First-principles data

r2SCAN+rVV10 run on tetragonal (P42/nmc) Hf₀.₅Zr₀.₅O₂ co-doped with Al on 6.25% and Ce on 3.12% of the cation sites, with compensating vacancies on 1.56% of the O sites, 0 GPa, Zr₁₅Hf₁₄Al₂CeO₆₃ quasirandom supercell, single configuration (remark: the tetragonal cell is distorted, and is tetragonal only on average; the cell is held, and may deform if free) finished: mean BEC of Al = 3.11 e, mean BEC of Hf = 5.25 e, mean BEC of Zr = 5.33 e, mean BEC of Ce = 5.33 e, mean BEC of O = -2.62 e
LDA run on TiO₂ (rutile phase, 8-f.u. supercell, 5 Ti replaced with Sn), one quasi-random cell, stress-free, space group Imm2, the ideal rutile cell's axes a ≤ b, single domain at 0 K and fixed strain (remark: the same calculation in r2SCAN+rVV10 missed its lab check; seems to include a switch that may be irreversible; the cell is polar, so this may be a frozen ferroelectric's response; undoped rutile TiO2 comes out much too soft) finished: dielectric constant along b between fields of ±1 MV/cm = 88.1, change in b-axis polarization from 0 to 1 MV/cm, for the stiffer sign of the field = 3.10 μC cm⁻², stored energy density at 1 MV/cm along the b axis for the stiffer field polarity = 1.47 J/cm³, induced polarization ΔP at E = 1 MV/cm in the more polarizable sense of b = 12.33 μC cm⁻², energy stored per unit volume in a 1 MV/cm field along the softer of the ±b directions = 1.40 J/cm³
r2SCAN+rVV10 run on LaF₃(s) [P-3c1], etch reaction LaF3(s) + 2 CH4(g) → LaF(CH3)2(g) + 2 HF(g) finished: overall reaction energy per atom removed = 10.31 eV
ωB97M-V//PBE0-D3(BJ) run on the gas-phase reaction PH2Br → PH2 + Br finished: enthalpy of bond dissociation at 298 K = 265.7 kJ mol⁻¹, G(products) − G(reactants) at 298 K and 1 bar = 230 kJ mol⁻¹, G(products) − G(reactants) at 500 K and 1 bar = 205 kJ mol⁻¹, G(products) − G(reactants) at 700 K and 1 bar = 181 kJ mol⁻¹
r2SCAN+rVV10 run on single Ni atom adsorbed on free-standing pentagonal PdSe₂ monolayer (remark: the carrier is lower when delocalised; such values missed their lab check) finished: charge-state transition level (+1/0) referenced to the VBM = -0.45 eV, charge-state transition level (+1/0) under the CBM = 2.06 eV, ε(+1/0) − E_vac = -6.06 eV
rev-vdW-DF2 run on RhI₂ adsorbed on RhSi(011) (MnP type, b < a < c setting) with Si termination finished: adsorbate net charge from Bader charge analysis = -0.92 e, ΔΦ upon adsorption (1 adsorbate per 1.58 nm²) = 0.18 eV, highest-frequency harmonic mode of the adsorbate = 229 cm⁻¹
r2SCAN+rVV10 run on initially bare CoSi2(111), ending in a Si-Co-Si trilayer, after adsorbing 24.6 H per nm², simulation cell with a 1.10 nm² cross-section parallel to the surface (remark: a rebuilt layer, which a real surface needn't reach) finished: average Bader charge, before surface modification, on surface Si atoms that receive 1 added H = 0.47 e, final-state mean Bader charge of surface silicon bonded to 1 added H = 1.24 e, ⟨d(Si–Co)⟩ of the intact back bonds before modification for surface Si bonded to 1 of the added H atoms = 2.283 Å, d_bb(Si–Co), mean over intact back bonds, after modification, surface Si bonded to 1 added H = 2.291 Å
HSE06 run on zinc-blende gallium(III) arsenide [F4̄3m, No. 216], Li interstitial migration, path: the lowest for long-range travel, charge +1 finished: E_mig = 0.52 eV
LDA run on perovskite CaTiO₃ with 1 Ca replaced by Mg in a supercell of 8 formula units, stress-free, space group Pm, pseudocubic axes a ≤ b ≤ c, single domain at 0 K and fixed strain (remark: the same calculation in r2SCAN+rVV10 missed its lab check; the cell is polar, so this may be a frozen ferroelectric's response; r2SCAN+rVV10 overestimates undoped CaTiO3's permittivity) finished: dielectric constant along b between fields of ±1 MV/cm = 129, induced polarization ΔP along b at E = 1 MV/cm = 11.29 μC cm⁻², stored energy density U under an electric field of 1 MV/cm along b = 5.21 J/cm³
r2SCAN+rVV10//rev-vdW-DF2 run on NH₃(ads) on RuSi(110) (CsCl structure type), mixed Ru–Si termination, 0.97 nm² of surface per periodic cell (remark: not checked against measurements) finished: adsorption energy per adsorbate averaged over the adlayer, 8.2 per square nanometre, negative if bound = -0.51 eV
LAK on r2SCAN geometries run on amorphous InGaZnO₄ with a low mass density of 5.53 g cm⁻³, Zn atom (neighbours O at 1.88, 1.88, 1.95 and 2.03 Å; nearest metal In at 2.96 Å; 3.88 Å from the defect) at interstitial H (charge +1; as a hydroxyl; nearest metals Zn at 2.4 Å, In at 2.6 Å, In at 2.7 Å, Ga at 2.9 Å and In at 3.4 Å) (remark: such values missed their lab check; a learned potential made the glass; includes a lasting rearrangement of the glass) finished: ⁶⁷Zn quadrupole coupling constant (C_Q) = 24.9 MHz, quadrupolar asymmetry parameter η_Q = 0.60
ωB97M-V/SMD//B3LYP-D4 with no outer waters run on [V(H₂O)₆]3+ (solvent: water), octahedral, S = 1 finished: partial charge on V from IAO population analysis = 1.59 e, average net charge per water ligand from IAO population analysis = 0.24 e, charge of the most positive hydrogen atom in the intrinsic atomic orbital basis = 0.457 e, unpaired spin population on the V atom = 1.97